Task: estimate the r2SCAN+D4 result for a (101̄3)-oriented surface of LuI₂ (space group P3̄m1) (remark: perhaps lowered by a distortion).
Answer: surface energy 0.22 J/m²

Task: estimate the r2SCAN+rVV10 result for a (2 1 1)-oriented surface of K₂CdO₂ (space group Pbcn).
Answer: surface energy 0.56 J/m²

Q: What does r2SCAN give for a (213̄0)-oriented surface of 6H-GaAs (space group P6₃mc)?
A: The surface energy is 0.76 J/m².
In the lab, GaAs (zinc-blende, F-43m) shows a surface energy of 0.86 J/m² ((110) face).

Task: estimate the r2SCAN result for a (2 1 1)-oriented surface of Ti₃O (space group Pmma).
Answer: surface energy 2.24 J/m²